DFT results

PBEsol ΔSCF on HSE06 geometries predicts that an O atom (bonded to 3 Al at 1.77 to 1.80 Å; 4.7 Å from the defect's centre; 3.4 Å into the amorphous Al2O3 from the interface) at an O vacancy (charge 0; 5.2 Å into the amorphous Al2O3 from the interface) in a stack of amorphous ZrO₂/amorphous Al₂O₃ heterostructure (remark: atoms' shifts narrowly missed their lab check; one small model of the interface) has an O 1s core-level shift relative to the same atom in the defect-free structure of -0.10 eV, an O 1s chemical shift due to initial-state effects, relative to the same atom in the defect-free system of -0.13 eV and an O 1s chemical shift due to final-state effects, relative to the same atom in the defect-free system of 0.03 eV.
LAK ΔSCF on r2SCAN geometries gives an O atom (neighbours Ga at 1.83 Å (which has 5 O), In at 2.11 Å (6 O), In at 2.13 Å (5 O)) in underdense amorphous InGaZnO₄ of density 5.53 g/cm³ (defect-free, quenched sample 2) (remark: not checked against measurements; a learned potential made the glass) an O 1s core-level binding energy shift relative to the O average in the defect-free film of -0.49 eV.
r2SCAN ΔSCF on r2SCAN+rVV10 geometries gives an O atom (in C2H4O2; bonded to H and C; donating an H bond to O) of reacted acetic acid (turned into C3H7O2 (with CH3 from the slab, on Si)) on CH₃-terminated amorphous SiO₂ (4.1 Si-CH₃ nm⁻²) (coverage 0.69 per nm²) (remark: not checked against measurements; one small patch, and a learned potential made the glass; other products may be lower) a change in oxygen 1s binding energy from that of oxygen bonded to hydrogen and carbon in AcOH vapor of -2.93 eV, an initial-state part of the O 1s shift (relative to O bonded to H and C in gaseous AcOH) of -1.65 eV and a final-state (screening) part of the O 1s shift (relative to O bonded to H and C in gaseous AcOH) of -1.28 eV.
r2SCAN ΔSCF predicts that an O atom (of a hydroxyl; neighbours Zn at 2.06 Å (which has 5 O), Ga at 2.11 Å (5 O), In at 2.49 Å (6 O); H at 0.970 Å; 0.97 Å from the defect) at interstitial H (charge -1; as a hydroxyl; nearest metals Zn at 2.5 Å, Ga at 2.5 Å, In at 2.7 Å, In at 2.8 Å and Ga at 3.0 Å) in amorphous mixed oxide of indium, gallium and zinc in the atomic proportions 3:2:1 (remark: a learned potential made the glass; metals trap two of the electrons, and in HSE06 such forms are almost never as stable as charge +1; without the cell's charged background, about 0.2 eV higher per unit of positive charge) has an O 1s core-level binding energy shift relative to the O average in the defect-free film of 0.64 eV.